Calculated properties

According to HSE06 ΔSCF on r2SCAN+rVV10 geometries, a Sn atom (in C4H12N2Sn; bonded to 2 N, and to O of the surface) of the adsorbed product of the step O-Sn(NMe2)3* + H → O-Sn(NMe2)2* + HNMe2 (earlier: Sn(NMe2)4 binds at O-H and loses NMe2 as HNMe2) on α-cristobalite SiO2 (101) with silanol number αOH = 4.9 nm⁻² (single silanols) (at a coverage of 0.61/nm²) (remark: its lab check passed, but had no case like this; its calibration, in a metal, may not carry over; the product may have lower forms) has a Sn 3d5/2 core ionization energy (relative to the vacuum level of the surface with no adsorbate, calibrated using one experimental peak) of 492.03 eV.